First-principles data

* ordered Sn₀.₅Si₀.₂₅Ge₀.₂₅Se₂, freestanding sheet, in-plane εxx = εyy = +2.4%: PW91 total energy per atom referenced to zero strain 11.42 meV per atom, average in-plane stress (tensile positive) 1.866 N/m
* trigonal Pt₂Al₃ (P3̄m1, trigonal), biaxially strained by -0.8% in the (0001) plane: MEAM (force field) total energy per atom referenced to zero strain 2.158 meV per atom, average in-plane stress (tensile positive) -2.683 GPa
* monoclinic HfSSe (P2/m, monoclinic), biaxially strained by +0.75% in the (100) plane: PET-OMat-S+D3(BJ) (machine-learned potential) total energy per atom referenced to zero strain 1.221 meV per atom, average in-plane stress (tensile positive) 1.134 GPa
* zinc-blende gallium arsenide, biaxially strained by -0.8% in the (001) plane: DFT-PBE total energy per atom referenced to zero strain 1.151 meV per atom, average in-plane stress (tensile positive) -0.878 GPa
* rhombohedral Bi₂Te₃ (bismuth telluride) (R3̄m, rhombohedral), biaxially strained by +0.8% in the (0001) plane: GFN1-xTB (tight binding) total energy per atom referenced to zero strain 0.524 meV per atom, average in-plane stress (tensile positive) 0.336 GPa
* Co2PtNi (C2/m), +3.6% biaxial strain in the (001) plane, other dimensions held: MACE-MPA-0 (machine-learned potential) total energy per atom referenced to zero strain 43.65 meV per atom, average in-plane stress (tensile positive) 14.35 GPa
* GeSi2O6 (C222), +1.6% biaxial strain in the (001) plane, other dimensions held: rigid-ion Morse (force field) total energy per atom referenced to zero strain 6.254 meV per atom, average in-plane stress (tensile positive) 4.099 GPa
* trigonal Pt₃S₄Se₂ (P3̄m1, trigonal), biaxially strained by -1.5% in the (0001) plane: rev-vdW-DF2 (remark: doubtful: it includes the strain energy of another functional's geometry) total energy per atom referenced to zero strain -2.287 meV per atom
* orthorhombic Ru₃Ir₅ (Amm2, orthorhombic), biaxially strained by +2.4% in the (001) plane: PET-OMat-S (machine-learned potential) total energy per atom referenced to zero strain 29.42 meV per atom, average in-plane stress (tensile positive) 13.30 GPa
* wurtzite ZnO (P63mc), +1.8% shear strain between [1-100] and [0001]: Tersoff (force field) total energy per atom referenced to zero strain 0.512 meV per atom, tangential stress 0.764 GPa
* orthorhombic Ti₂TaCo₆Al₃ (Pmm2, orthorhombic), biaxially strained by +0.5% in the (001) plane: EAM (force field) total energy per atom referenced to zero strain 0.264 meV per atom, average in-plane stress (tensile positive) 0.614 GPa
* monoclinic Sr₂ZrSnO₆ (C2/m, monoclinic), +1.5% biaxial (001) strain at constant perpendicular cell length: DFT-PBE total energy per atom referenced to zero strain 5.917 meV per atom, average in-plane stress (tensile positive) 4.680 GPa
* rhombohedral CoPd (R3̄m, rhombohedral), -1% strain applied along the [0001] axis: MEAM (force field) total energy per atom referenced to zero strain 1.316 meV per atom, σ_uniaxial (tensile > 0) -3.178 GPa
* tetragonal Hf₄CP₄ (I4/mmm, tetragonal), biaxially strained by -3.6% in the (001) plane: DFT-PBEsol total energy per atom referenced to zero strain 35.32 meV per atom, average in-plane stress (tensile positive) -6.798 GPa
* BaPb3 (R-3m), -1.5% biaxial strain in the (0001) plane: PET-OMAD-S (machine-learned potential) total energy per atom referenced to zero strain 2.592 meV per atom, average in-plane stress (tensile positive) -0.896 GPa
* orthorhombic SiO₂ (silica) (Ama2, orthorhombic), biaxially strained by -2% in the (100) plane: DFT-PBEsol total energy per atom referenced to zero strain 2.907 meV per atom, average in-plane stress (tensile positive) -1.160 GPa
* WSeTe, sheet, +1.6% biaxial strain in its plane: DFT-PBE total energy per atom referenced to zero strain 6.240 meV per atom, average in-plane stress (tensile positive) 1.819 N/m
* tetragonal ordered CdTe₀.₅Se₀.₅ (P4̄m2, tetragonal), biaxially strained by -3.6% in the (110) plane: Stillinger-Weber (force field) total energy per atom referenced to zero strain 20.28 meV per atom, average in-plane stress (tensile positive) -3.042 GPa
* In6WO12 (R-3), +2% uniaxial strain along [11-20], other dimensions held: DFT-r2SCAN total energy per atom referenced to zero strain 3.361 meV per atom, σ_uniaxial (tensile > 0) 4.782 GPa
* TaSiC2 (P3m1), +2.25% biaxial strain in the (0001) plane: MACE-MPA-0 (machine-learned potential) total energy per atom referenced to zero strain 12.32 meV per atom, average in-plane stress (tensile positive) 6.867 GPa
* cubic LiF (lithium fluoride) (Fm3̄m, cubic), -0.8% strain applied along the [001] axis: r2SCAN+D4 total energy per atom referenced to zero strain 0.346 meV per atom, σ_uniaxial (tensile > 0) -1.081 GPa
* ordered ZrS₀.₅SeTe₀.₅, freestanding sheet, in-plane εxx = εyy = +1%: WC total energy per atom referenced to zero strain 1.611 meV per atom, average in-plane stress (tensile positive) 0.733 N/m
* Sr2TiSnO6 (I4/m), -4.5% biaxial strain in the (100) plane: DFT-PBEsol total energy per atom referenced to zero strain 60.71 meV per atom, average in-plane stress (tensile positive) -18.28 GPa
* ilmenite-type lithium niobate (R3̄, rhombohedral), biaxially strained by -0.75% in the (0001) plane: DFT-PBEsol total energy per atom referenced to zero strain 1.492 meV per atom, average in-plane stress (tensile positive) -2.458 GPa